| Formula | Theory | Remark | log10 of the high-pressure-limit unimolecular rate constant k∞ in s⁻¹ at 200 °C | log10 of the high-pressure-limit unimolecular rate constant k∞ in s⁻¹ at 300 °C | log10 of the high-pressure-limit unimolecular rate constant k∞ in s⁻¹ at 400 °C |
|---|---|---|---|---|---|
| gas-phase reaction Sn(tBu)Cl3 → SnHCl3 + Me2C=CH2 | transition-state theory on PBE0-D3(BJ) | not checked against measurements | -21.1 | -15.1 | -10.8 |
| the gas-phase reaction Si(nPr)(OMe)3 → SiH(OMe)3 + propene | transition-state theory on ωB97M(2)//PBE0-D3(BJ) | not checked against measurements | -24.2 | -17.7 | -13.1 |
| gas-phase reaction Ga(NHtBu)3 → Ga(NH2)(NHtBu)2 + Me2C=CH2 | transition-state theory on r2SCAN-D4//PBE0-D3(BJ) | not checked against measurements | -15.7 | -10.7 | -7.1 |
| gas-phase reaction SnH3(NH2) → SnH2 + NH3 | transition-state theory on CCSD(T)//PBE0-D3(BJ) | not checked against measurements | -9.4 | -5.4 | -2.6 |
| gas-phase reaction Ba(NMe2)2 → BaH(NMe2) + MeN=CH2 | transition-state theory on r2SCAN-D4//PBE0-D3(BJ) | not checked against measurements; the saddle lies below the separated products | -0.6 | 2.9 | 5.2 |
| the gas-phase reaction InH2(NHtBu) → InH2(NH2) + Me2C=CH2 | transition-state theory on CCSD(T)//PBE0-D3(BJ) | not checked against measurements | -17.9 | -12.4 | -8.5 |
| gas-phase reaction P(NEtMe)3 → P(NHMe)(NEtMe)2 + C2H4 | transition-state theory on ωB97M-V//PBE0-D3(BJ) | not checked against measurements | -17.3 | -12.0 | -8.2 |
| the gas-phase reaction Ge(iBu)Cl3 → GeHCl3 + Me2C=CH2 | transition-state theory on r2SCAN-D4//PBE0-D3(BJ) | not checked against measurements | -18.3 | -12.8 | -9.0 |
| gas-phase reaction Zr(NHtBu)(OMe)3 → Zr(NH2)(OMe)3 + Me2C=CH2 | transition-state theory on ωB97M(2)//PBE0-D3(BJ) | not checked against measurements | -18.8 | -13.1 | -9.1 |
| the gas-phase reaction Al(NHtBu)3 → Al(NH2)(NHtBu)2 + Me2C=CH2 | transition-state theory on ωB97M-V//PBE0-D3(BJ) | not checked against measurements | -16.9 | -11.5 | -7.8 |
| gas-phase reaction Ba(NEtMe)2 → BaH(NEtMe) + MeN=CHMe | transition-state theory on ωB97M(2)//PBE0-D3(BJ) | not checked against measurements; the saddle lies below the separated products | 2.1 | 4.9 | 6.3 |
| gas-phase reaction SeEt2 → SeHEt + C2H4 | transition-state theory on PBE0-D3(BJ) | not checked against measurements | -13.6 | -8.8 | -5.4 |